{"compound": "GeNi6Si7", "space_group": "Pm", "method": "DFT (r2SCAN)", "V/N [A^3/atom]": 13}